[HSE06 with spin-orbit coupling] GeSb2B6N6Te [P3, no. 143]: overall share of the conduction edge's spins on one axis in HSE06 = 50 %, valley splitting of the valence edge in HSE06 = 0.000 meV, excess of the least direct gap over the band gap with spin-orbit coupling in HSE06 = 0.40 eV
[HSE06 with spin-orbit coupling] Bi2PTe3I2Br [Cm, no. 8]: overall share of the conduction edge's spins on one axis in HSE06 = 55 %, valley splitting of the valence edge in HSE06 = 0.000 meV, excess of the least direct gap over the band gap with spin-orbit coupling in HSE06 = 0.01 eV
[HSE06 with spin-orbit coupling] SrLa2Ta2O3N4 [Cmc21, no. 36]: overall share of the conduction edge's spins on one axis in HSE06 = 100 %, valley splitting of the valence edge in HSE06 = 0.000 meV, excess of the least direct gap over the band gap with spin-orbit coupling in HSE06 = 0.05 eV